Crystal  Space group  Case  Method  Remark  Result
monoclinic Al1 Se1  No. 8  -  MACE-MPA-0+D3(BJ) (machine-learned potential)  -  K_0 39 GPa
tetragonal Ba4 Bi2 S1  No. 139  -  PET-OMat-S (machine-learned potential)  -  cell volume per atom 46 Å³/atom
orthorhombic S1 Se1  No. 19  phosphorus replacing sulfur (site 2 of 2), 1/16 substitution  MACE-MPA-0 (machine-learned potential)  doubtful: it includes the strain energy of another functional's geometry  substitutional energy 0.3 eV
orthorhombic Co1 Ni1 Ru2  No. 47  -  AM05  -  magnetic moment 0.3 Bohr magnetons per atom
Co3CuAl4  P2/m  (110) surface, 6.9 Å film  r²SCAN  -  WF 4.6 eV
Au3Ag2In  Pmmn  -  PBEsol  -  near-Fermi-level density of states (DOS, window half-width ≈ 0.4 eV) 0.269 states/eV per atom
tetragonal Ag1 Mn1 Zn1  No. 129  -  PBEsol+DMFT  -  largest lasting magnetic moment of any d shell in the paramagnetic regime 0.627 μ_B; largest equal-time local magnetic moment of any d shell 2.107 μ_B
PbSn3S4  Pm  -  r²SCAN+rVV10  -  reciprocal of the direction-averaged inverse hole effective mass 0.188 mₑ